Computed values

We ran r2SCAN+rVV10 on TlCuHfSe3 (Cmcm) and found that its modulus of elasticity in shear is 27 GPa and its Young's modulus (Y) is 69 GPa. We ran r2SCAN+rVV10 on LuOI (lutetium oxide iodide) (Pmmn) and found that its modulus of elasticity in shear is 20 GPa and its Young's modulus (Y) is 49 GPa. We ran DFT (r2SCAN) on Ti3AlN (Cmcm) and found that its modulus of elasticity in shear is 110 GPa and its Young's modulus (Y) is 268 GPa. We ran DFT (r2SCAN) on Rb2Mg(CO3)2 (R-3m) and found that its modulus of elasticity in shear is 25 GPa and its Young's modulus (Y) is 65 GPa. We ran DFT (r2SCAN) on jadeite (NaAlSi2O6) (C2/c) and found that its modulus of elasticity in shear is 88 GPa and its Young's modulus (Y) is 219 GPa. Experimentally, it has a shear modulus of 84 GPa (clinopyroxene). When ZrIr2 (Fd-3m) is calculated with DFT (r2SCAN), the modulus of elasticity in shear is 132.5 GPa and the Young's modulus (Y) is 341 GPa. We ran DFT (PBE) on CaNi3 (R-3m) and found that its modulus of elasticity in shear is 51.1 GPa and its Young's modulus (Y) is 132 GPa. We ran r2SCAN+rVV10 on BeGaReO6 (P21) and found that its modulus of elasticity in shear is 21.4 GPa and its Young's modulus (Y) is 52.6 GPa. When LaMg2Ni (Cmcm) is calculated with DFT (r2SCAN), the modulus of elasticity in shear is 18 GPa and the Young's modulus (Y) is 48 GPa. When PdPt2B2 (P63/mmc) is calculated with DFT (r2SCAN), the modulus of elasticity in shear is 47 GPa and the Young's modulus (Y) is 132 GPa. We ran DFT (r2SCAN) on Ti2AlN MAX phase and found that its modulus of elasticity in shear is 130.2 GPa and its Young's modulus (Y) is 310 GPa. Measurements on it find a shear modulus of 124 GPa (MAX phase, hexagonal) and a Young's modulus of 235 GPa (ceramic, approximate; hot pressed at 1300 C, about 96% Ti2AlN with minor Ti3Al, TiN, Ti3AlN, ultrasonic). When K3Nb(O2)4 (potassium tetraperoxoniobate(V)) (I-42m) is calculated with r2SCAN+rVV10, the modulus of elasticity in shear is 21 GPa and the Young's modulus (Y) is 54 GPa. When ZrTiCo2 (Fm-3m) is calculated with DFT (r2SCAN), the modulus of elasticity in shear is 69.4 GPa and the Young's modulus (Y) is 179 GPa. When Ti2B5 (R-3m) is calculated with DFT (r2SCAN), the modulus of elasticity in shear is 99.6 GPa and the Young's modulus (Y) is 264 GPa. When Ti3VC2N2 (I4/mmm) is calculated with DFT (r2SCAN), the modulus of elasticity in shear is 214 GPa and the Young's modulus (Y) is 517 GPa. We ran r2SCAN+rVV10 on CsAg5TeS2 (P4/mmm) and found that its modulus of elasticity in shear is 17 GPa and its Young's modulus (Y) is 44 GPa. When MgAg2Ga (Fm-3m) is calculated with DFT (PBE), the modulus of elasticity in shear is 19 GPa and the Young's modulus (Y) is 52 GPa. We ran r2SCAN+rVV10 on HgIn2O4 (Fd-3m) and found that its modulus of elasticity in shear is 39 GPa and its Young's modulus (Y) is 108 GPa. We ran r2SCAN+rVV10 on rock-salt potassium bromide (Fm-3m) and found that its modulus of elasticity in shear is 9 GPa and its Young's modulus (Y) is 24 GPa. Experimentally, KBr (Fm-3m) has a shear modulus of 7.83 GPa (rock salt, 298 K, Hill average of single-crystal constants, ultrasonic pulse) and a Young's modulus of 27 GPa. We ran DFT (r2SCAN) on CaU2WO10 (P1) and found that its modulus of elasticity in shear is 43 GPa and its Young's modulus (Y) is 110 GPa. We ran DFT (r2SCAN) on CeRhPt2 (P3121) and found that its modulus of elasticity in shear is 66 GPa and its Young's modulus (Y) is 176 GPa. We ran DFT (r2SCAN) on ZnTiN2 (zinc titanium nitride) (Pmc21) and found that its modulus of elasticity in shear is 61 GPa and its Young's modulus (Y) is 164 GPa. We ran DFT (r2SCAN) on Ni2ZnGa (Fm-3m) and found that its modulus of elasticity in shear is 41 GPa and its Young's modulus (Y) is 115 GPa. We ran DFT (r2SCAN) on Zr3Ta5V16 (P-43m) and found that its modulus of elasticity in shear is 15 GPa and its Young's modulus (Y) is 43 GPa. When GdLuS3 (Cmcm) is calculated with r2SCAN+rVV10, the modulus of elasticity in shear is 36 GPa and the Young's modulus (Y) is 94 GPa. We ran DFT (r2SCAN) on KSc(CO3)2 (R-3m) and found that its modulus of elasticity in shear is 25 GPa and its Young's modulus (Y) is 65 GPa. When Li2MnNi4Ga3 (R-3m) is calculated with DFT (r2SCAN), the modulus of elasticity in shear is 56 GPa and the Young's modulus (Y) is 144 GPa. When KYBe4N4 (I4/mcm) is calculated with r2SCAN+rVV10, the modulus of elasticity in shear is 59 GPa and the Young's modulus (Y) is 147 GPa. We ran DFT (PBE) on BaB6 (Pm-3m) and found that its modulus of elasticity in shear is 130.5 GPa and its Young's modulus (Y) is 301 GPa. Experiment gives it a Young's modulus of 385 GPa (298 K). We ran DFT (r2SCAN) on rhombohedral barium metatitanate (R3m) and found that its modulus of elasticity in shear is 52 GPa and its Young's modulus (Y) is 135 GPa. In experiments on BaTiO3 (P4mm), the Young's modulus is 110 GPa (ceramic, poled). In experiments on BaTiO3 (tetragonal, P4mm), the shear modulus is 67 GPa (293 K, polycrystal average from single-crystal data). When Ti4NiCu (P4/mmm) is calculated with DFT (r2SCAN), the modulus of elasticity in shear is 59.2 GPa and the Young's modulus (Y) is 156 GPa. We ran DFT (r2SCAN) on hexagonal vanadium disilicide (non-spin-polarized) and found that its modulus of elasticity in shear is 163 GPa and its Young's modulus (Y) is 379 GPa. In the lab, VSi2 (P6222) shows a shear modulus of 142 GPa and a Young's modulus of 331 GPa.